Calculated properties

When the (010) surface of ZrTiNbN3 [Imm2] (6.6 Å film) is calculated with PBEsol (remark: doubtful: it includes the strain energy of another functional's geometry), the surface energy σ is 1.67 J/m². We ran MACE-MPA-0 (machine-learned potential) on a neutral Ba vacancy (site 2 of 2) in BaI2 [P31m] (27-atom cell, Ba-rich) and found that its E$_{f}$ is 5.59 eV. When a F-on-O substitution (F$_{O}$) (next to 3 Mn) in rhombohedral BiMn$_{3}$O$_{8}$ [No. 166] (1 in 16) is calculated with PBE (remark: doubtful), the volume change per atom is 3.078 %. When a monoclinic SnGe$_{2}$O$_{6}$(001) slab [No. 15] (8.0 Å film) is calculated with PBEsol, the mean NN distance is 1.826 Å, the film thickness t from the outermost nuclear positions is 7.286 Å and the minimum interatomic distance is 1.732 Å. When an ultrathin sheet of monoclinic ZrHfS$_{2}$Se$_{2}$ [No. 10] (2 layers) is calculated with PBE+D3(BJ), the ionization energy is 5.76 eV. When tetragonal GaAuGeTe$_{4}$ [No. 82] is calculated with HSE06@PBE, the theoretical band gap is 0.80 eV. We ran PBEsol on a neutral vacancy on the Sc sublattice (V$_{Sc}$) in tetragonal InScYN$_{3}$ [No. 107] (30-atom cell) (remark: doubtful: the moment doesn't fit the electron count, so bands are partly filled on this k-mesh) and found that its total spin magnetic moment of the cell is 1.841 μ_B and its maximum local spin moment is 0.224 μ_B. When a neutral vacancy on the Si sublattice (V$_{Si}$) (site 1 of 2) in tetragonal LuSi$_{2}$TaO$_{8}$ [No. 82] (24-atom cell) is calculated with PBE, the total spin magnetic moment of the cell is 4 μ_B and the maximum local spin moment is 0.603 μ_B. When hcp Lu is calculated with PBE, the density of electronic states g(E) within roughly 0.2 eV on either side of the Fermi level is 1.735 states/eV per atom and the average Fermi velocity is 2.938 10⁵ m/s. We ran vdW-DF-cx on the (11-20) surface of CuInO2 [R3m] (3.5 Å film) and found that its ionization energy is 5.13 eV. When trigonal MoTaCN [No. 156] is calculated with PBEsol, the density of electronic states g(E) within roughly 0.4 eV on either side of the Fermi level is 0.329 states/eV per atom. We ran PBE on an orthorhombic AlNi$_{2}$As(100) slab [No. 31] (10.6 Å film) and found that its surface energy σ is 1.42 J/m².